Simulation summary

At the r2SCAN+rVV10 level, Rh(100) slab, initially bare, with Br surface coverage of 3.5 atoms per square nanometre (1.15 nm² cell) (remark: from a provisional projection; its electronic state is in doubt) shows an initial-state average ICOHP of the back bonds to Rh left unbroken, for surface Rh that gains 1 added Br neighbours of -1.33 eV and an average back-bond ICOHP to Rh after surface modification (unbroken bonds, surface Rh with 1 added Br) of -1.27 eV.